DFT results

1. (101) surface of α-cristobalite SiO2 with 4.9 Q³ silanols/nm², band of the skeletal bend at C bonded to three C and Ru (mixed with the C-C stretch of CH3 bonded to C; the highest in wavenumber of 4 such; one mode per cell) at the reacting site after the step O-H* + Ru(EtCp)(dmpd) → O-Ru(dmpd)* + EtCpH (dmpd = 2,4-dimethylpentadienyl), computational cell 1.6 nm² in area: r²SCAN+rVV10 (remark: not checked against measurements; the product may have lower forms) surface-normal component of the infrared intensity per cell 2.6 km/mol
2. hydroxylated α-Al2O3(0001), with 15.3 bridging OH per nm², band of the umbrella of CH3 bonded to N (2 modes per cell) at the reacting site before the step O-H* + O-SiMe2(NMe2)* → (O)2SiMe2* + HNMe2 (earlier: SiMe2(NMe2)2 binds at O-H and loses NMe2 as HNMe2), 1.4 nm² cell: PBEsol (remark: not checked against measurements) surface-normal component of the infrared intensity per cell 0.3 km/mol
3. amorphous InGaZnO4 with 6.9 OH per nm², band of the Ga-O stretch of O bonded to Ga and Si (one mode per cell) at the reacting site after the step O-SiH2(NHtBu)* + H2O → O-SiH2(OH)* + tBuNH2 (earlier: SiH2(NHtBu)2 binds at O-H and loses NHtBu as tBuNH2), 1.2 nm² cell: rev-vdW-DF2 (remark: not checked against measurements; one small patch, and a learned potential made the glass; the product may have lower forms) surface-normal component of the infrared intensity per cell 7.4 km/mol
4. fully passivated Ge(100)-2×1 with one OH on each dimer atom along one side of the row and one H on each along the other, band of the bend of GeH bonded to three Ge (6 modes per cell) at the reacting site before the step O-H* + HfCl4 → O-HfCl3* + HCl, computational cell 1.3 nm² in area: r²SCAN+rVV10 (remark: not checked against measurements) surface-normal component of the infrared intensity per cell 2.4 km/mol
5. H/Si(001)-(2×1) (fully covered apart from the reacting sites), band of the umbrella of GeH3 bonded to Ge (one mode per cell) at the reacting site after the step Ge2H6(g) → Ge2H5* + H* (at the two atoms of one dimer (bare Si and bare Ge)), computational cell 2.4 nm² in area: PBEsol (remark: not checked against measurements; the product may have lower forms; rough, from few k-points) in-plane infrared intensity Ix + Iy per cell 280 km/mol
6. hydroxylated monoclinic HfO2(-111), with 2.3 terminal OH and 2.3 bridging OH per nm², band of the antisymmetric deformation of CH3 bonded to C (2 modes per cell) at the reacting site after the step O-H* + Ru(EtCp)(dmpd) → O-Ru(EtCp)* + Hdmpd (dmpd = 2,4-dimethylpentadienyl), 1.3 nm² cell: PBEsol (remark: not checked against measurements; the product may have lower forms) surface-normal component of the infrared intensity per cell 4.0 km/mol
7. AlN(10-10) with all Al on-top sites singly occupied by NH2 and all N on-top sites by H, band of the scissor of NH2 bonded to Hf (mixed with the scissor of NH2 bonded to Al; 3 modes per cell) at the reacting site before the step N-H* + N-Hf(NH2)3* → (N)2Hf(NH2)2* + NH3 (earlier: HfCl4 binds at N-H and loses Cl as HCl, then NH3 replaces the grafted group's Cl with NH2, releasing HCl (three times)), computational cell 0.9 nm² in area: rev-vdW-DF2 (remark: not checked against measurements) surface-normal component of the infrared intensity per cell 31 km/mol
8. clean Ru(0001), band of the antisymmetric C-H stretch of CH2 bonded to C and three Ru (one mode per cell) at the reacting site before the step Et* → CH2=CH2* + H* (earlier: Et is adsorbed alone), computational cell 1.0 nm² in area: PBEsol (remark: not checked against measurements) surface-normal component of the infrared intensity per cell 0.0 km/mol